1. Zn3Al9S16 in R3m: DFT (r2SCAN) bulk modulus B<sub>0</sub> 95 GPa
2. Mg3PdZn8 in R3m: DFT (r2SCAN) (remark: metallic, and in good metals electrons carry most of the heat) K/G 1.73, v<sub>l</sub> 4.97 km s⁻¹, shear wave velocity 2.84 km s⁻¹, average sound velocity 3.15 km s⁻¹, Debye temperature 378 K, minimum lattice thermal conductivity 0.96 W m-1 K-1
3. ScRhAl in Imma: DFT (r2SCAN) Im ε<sub>inter</sub> at ħω = 3 eV 13, Im ε<sub>inter</sub> at ħω = 5 eV 7.1
4. LaRhIr in Imma: DFT (r2SCAN) bulk modulus B<sub>0</sub> 166 GPa
5. HfCrCo in Amm2: DFT (r2SCAN) magnitude of the spin contribution to the hafnium magnetic moment in the presence of SOC 0.20 μB, spin contribution to the total magnetic moment with SOC 2.09 μB per formula unit
6. Zr<sub>2</sub>SiSb<sub>3</sub> in P-4m2: DFT (r2SCAN) absorption cross section per unit volume of a small sphere in water from 400 to 700 nm 9.0 μm²/μm³, absorption cross section per unit volume of a small sphere in water from 700 to 1350 nm 4.0 μm²/μm³
7. Ca2H3B5O11 in C2: r2SCAN+SOC spin splitting ΔE<sub>VB</sub> 1 meV, spin splitting of the conduction band 0.00 meV
8. BaNpNbO6 in P-31c: r2SCAN shifted to the HSE06 gap energy at which direct absorption first reaches 1 per micrometre 2.98 eV, calculated blueshift of the absorption onset from the bandgap 0.05 eV, energy at which direct absorption first reaches 10 per micrometre 3.00 eV, direct optical absorption coefficient α at λ = 589 nm 0.00 per μm, photovoltaic efficiency limit of a 0.5 μm film from direct optical transitions 4.3 %
9. NaMg<sub>3</sub>(HAsO<sub>4</sub>)<sub>2</sub>(AsO<sub>4</sub>) in C2/c: DFT (r2SCAN) first-order pressure coefficient of the electronic gap 51.2 meV/GPa, calculated volumetric deformation potential of the energy gap -5.03 eV, calculated dE_g^dir/d ln V -5.37 eV, K 98.2 GPa
10. ordered Ga<sub>0.5</sub>Al<sub>0.5</sub> in P-1: DFT (r2SCAN) stiffness matrix element C<sub>45</sub> -0.5 GPa, stiffness matrix element C<sub>46</sub> -0.4 GPa, stiffness matrix element C<sub>56</sub> 4.8 GPa
11. KNa<sub>4</sub>CuO<sub>2</sub>S in P4/mmm: DFT (r2SCAN) first-neighbor distance r(Cu–O) 1.78 Å, first-neighbor distance r(Na–O) 2.31 Å, first-neighbor distance r(K–O) 2.55 Å, first-neighbor distance r(Na–S) 3.13 Å
12. C<sub>8</sub>H<sub>8</sub>Br<sub>2</sub>CoN<sub>4</sub> in I4<sub>1</sub>22: r2SCAN+rVV10 modulus of rigidity (G) 10.6 GPa, Young's modulus (Y) 27.5 GPa, Poisson's ratio 0.29, density ρ 2.30 g/cm3, K 19.4 GPa, universal anisotropy index A^U 0.73
13. Fe<sub>2</sub>Sb<sub>3</sub>Se in Pm: DFT (r2SCAN) magnetisation μ<sub>0M</sub> 0.007 T, spin polarization of the density of states at the Fermi level -35 %
14. WCr<sub>4</sub>Pt in F-43m: DFT (r2SCAN) colour parameter L* 84, colour parameter a* 0.00, CIELAB b* 1, colour coordinate C* (CIELAB) 1
15. Ir2CrGe in I4/mmm: DFT (r2SCAN) absolute value of eQV_zz/h at the germanium nucleus 5.02 MHz, highest-frequency Ge NQR line 0.837 MHz
16. NbS2 in P63mc: r2SCAN+rVV10 DOS at the Fermi level 0.49 per eV per atom
17. Mg2NiH4 in C2/c: DFT (r2SCAN) K/G 1.42, v<sub>l</sub> 6.35 km s⁻¹, shear wave velocity 3.83 km s⁻¹, average sound velocity 4.23 km s⁻¹, Debye temperature 594 K, minimum lattice thermal conductivity 1.7 W m-1 K-1 [measured: Debye temperature 520 K (Ni-site Debye temperature only, from gamma-ray scattering, nuclear resonant photon scattering)]
18. BaBiNpO2 in P1: hybrid DFT (HSE06) calculated energy gap 0.00 eV
19. SrFeAl<sub>11</sub> in C2/m: DFT (r2SCAN) E<sub>f</sub> -0.11 eV/atom
20. Ca2BiHfO6 in R3: r2SCAN shifted to the HSE06 gap long-wavelength refractive index 2.72, ε<sub>∞</sub> 7.39, n(589 nm) 1.99, long-wavelength Δn 0.021, Δn at 589 nm 0.129, energy at which direct absorption first reaches 1 per micrometre 1.21 eV
21. C<sub>3</sub>H<sub>9</sub>Br<sub>2</sub>N in P2<sub>1</sub>/c: r2SCAN+rVV10 shifted to the HSE06 gap long-wavelength refractive index 1.68, ε<sub>∞</sub> 2.82, n(589 nm) 1.70, long-wavelength Δn 0.092, Δn at 589 nm 0.101, Abbe coefficient 42
22. Gd<sub>3</sub>Ni<sub>2</sub> in C2/m: DFT (r2SCAN) bulk modulus B<sub>0</sub> 56 GPa
23. Sr<sub>2</sub>H<sub>3</sub>B<sub>5</sub>O<sub>11</sub> in C2: DFT (r2SCAN) avg. Bader vol. (Sr) 16.7 Å³, avg. Bader vol. (H) 2.1 Å³, avg. Bader vol. (B) 1.3 Å³, avg. Bader vol. (O) 14.6 Å³
24. CeOs<sub>4</sub>P<sub>12</sub> in Im-3: DFT (r2SCAN) bulk modulus B<sub>0</sub> 188 GPa [measured: bulk modulus 150 GPa (filled skutterudite, LaFe4P12 type, x-ray diffraction)]